Calculated properties

- the reaction Rh(CH2CHCHCH2)(Cp)* → Rh(Cp)* + CH2CHCHCH2* on Rh(211) precovered with 1.7 (Cp) per nm², 1.78 nm² cell: harmonic transition-state theory on rev-vdW-DF2 (remark: this method missed its lab check on clean surfaces' barriers; the layer rearranges into a higher form than its reference, and a lower one may exist; the search may have missed a lower arrangement of the layer; may be too fast, as any rise to the separated fragments isn't counted) 200 °C forward rate constant, log10(k/s⁻¹) 9.7, 300 °C forward rate constant, log10(k/s⁻¹) 10.3, 400 °C forward rate constant, log10(k/s⁻¹) 10.7, common logarithm of the reaction probability per surface collision from the gas phase at 300 °C, layer blocking not included 0.0
- the reaction N2O* → N2* + O* on Mo(110) precovered with 2.3 (EtCp) per nm², 1.75 nm² cell: harmonic transition-state theory on r2SCAN+rVV10//rev-vdW-DF2 (remark: the same calculation in rev-vdW-DF2 missed its lab check on clean surfaces' barriers; an adsorbed state may be short-lived; it may split as it lands) 200 °C forward rate constant, log10(k/s⁻¹) 12.3, 300 °C forward rate constant, log10(k/s⁻¹) 12.5, 400 °C forward rate constant, log10(k/s⁻¹) 12.6
- reaction CH3OH* → CH3* + OH* on Ru(0001) precovered with 1.9 (MeCp) per nm², periodic surface cell of 1.59 square nanometres: harmonic transition-state theory on r2SCAN+rVV10//rev-vdW-DF2 (remark: the same calculation in rev-vdW-DF2 missed its lab check on clean surfaces' barriers) 200 °C forward rate constant, log10(k/s⁻¹) -0.7, 300 °C forward rate constant, log10(k/s⁻¹) 1.8, 400 °C forward rate constant, log10(k/s⁻¹) 3.5, 300 °C reverse rate constant per site at unit coverages, log10(k/s⁻¹) -8.4, common logarithm of the reaction probability per surface collision from the gas phase at 300 °C, layer blocking not included -8.4
- Ir(hfac)(CO)₂(ads) → Ir(hfac)(CO)(ads) + CO(ads) on Ir(211) bearing 2.2 Si atoms per square nanometre, 1.82 nm² cell, hfac: hexafluoroacetylacetonate: harmonic transition-state theory on rev-vdW-DF2 (remark: this method missed its lab check on clean surfaces' barriers; may be too fast, as any rise to the separated fragments isn't counted) 200 °C forward rate constant, log10(k/s⁻¹) 12.9, 300 °C forward rate constant, log10(k/s⁻¹) 13.0, 400 °C forward rate constant, log10(k/s⁻¹) 13.1, log10 γ at 300 °C, γ = reaction probability per gas-surface collision 0.0
- the reaction Co(iPr-amd)2* + H* → Co(iPr-amd)* + HiPr-amd* on Si-terminated CoSi2(111), HiPr-amd: N,N'-diisopropylacetamidine, iPr-amd: N,N'-diisopropylacetamidinate: harmonic transition-state theory on r2SCAN+rVV10//rev-vdW-DF2 (remark: the same calculation in rev-vdW-DF2 missed its lab check on barriers; the saddle is only one stage's, and another may be higher; DFT didn't follow the whole path) lg(k_f/s⁻¹) at 200 °C, site-normalised, unit coverages -4.9, lg(k_f/s⁻¹) at 300 °C, site-normalised, unit coverages -2.0, lg(k_f/s⁻¹) at 400 °C, site-normalised, unit coverages 0.0, 300 °C reverse rate constant per site at unit coverages, log10(k/s⁻¹) -18.4